Computed values

[HSE06 on r2SCAN geometries] MgZnO2 (Pmc21) with 6.25% of the Mg sites occupied by Ce (1.3×10²¹ cm⁻³), ordered alloy, neutral dopants in a periodic supercell, undoped r2SCAN lattice parameters, without SOC (remark: this method missed its lab check): calculated bandgap shift upon doping, measured between the host-like band edges = -0.107 eV
[r2SCAN] AlSb (F-43m) with C on 1.56% of the Sb sites (2.7×10²⁰ cm⁻³), periodic array of neutral dopants, at the undoped r2SCAN+rVV10 lattice, no spin-orbit coupling (remark: the same calculation in HSE06 missed its lab check): calculated bandgap shift upon doping, measured between the host-like band edges = -0.037 eV
[TASK on r2SCAN geometries] GaP (F-43m) with Mg on 6.25% of the Ga sites (1.5×10²¹ cm⁻³), periodic array of neutral dopants, at the undoped r2SCAN lattice, no spin-orbit coupling (remark: the same calculation in HSE06 missed its lab check): calculated bandgap shift upon doping, measured between the host-like band edges = 0.013 eV
[TASK on r2SCAN geometries] Zn2SnO4 (P4122) with 6.25% of the Zn sites occupied by Mo (1.5×10²¹ cm⁻³), uncharged dopants in a regular array, each next to 6 oxygen atoms, r2SCAN lattice as before doping, SOC ignored (remark: the same calculation in HSE06 missed its lab check): calculated bandgap shift upon doping, measured between the host-like band edges = 0.038 eV
[LAK on r2SCAN geometries] MgZnO2 (Pmc21) with 6.25% of the Mg sites occupied by Al (1.3×10²¹ cm⁻³), ordered alloy, neutral dopants in a periodic supercell, undoped r2SCAN lattice parameters, without SOC (remark: the same calculation in HSE06 missed its lab check): calculated bandgap shift upon doping, measured between the host-like band edges = -0.041 eV
[HSE06 on r2SCAN geometries] chlorine-doped cubic SrTiO3 (space group Pm-3m), 4.17% O-site substitution, 2.1×10²¹ cm⁻³, non-SOC calculation, ordered array of neutral impurities, host at its undoped r2SCAN lattice constants (remark: this method missed its lab check; forms that distort the whole host were lower): calculated bandgap shift upon doping, measured between the host-like band edges = 0.055 eV
[LAK on r2SCAN geometries] Si3Ge (P-4m2) with As on 0.521% of the Si sites (1.9×10²⁰ cm⁻³), ordered alloy, periodic array of neutral dopants, site beside 2 Si and 2 Ge, at the undoped r2SCAN lattice, site symmetry mm2, no spin-orbit coupling (remark: the same calculation in HSE06 missed its lab check; another form is close in energy, and other methods may prefer it): calculated bandgap shift upon doping, measured between the host-like band edges = -0.010 eV
[r2SCAN] Si3Ge (P-4m2) with Zn on 6.25% of the Ge sites (7.5×10²⁰ cm⁻³), ordered alloy, periodic array of neutral dopants, at the undoped r2SCAN lattice, no spin-orbit coupling (remark: the same calculation in HSE06 missed its lab check): calculated bandgap shift upon doping, measured between the host-like band edges = -0.151 eV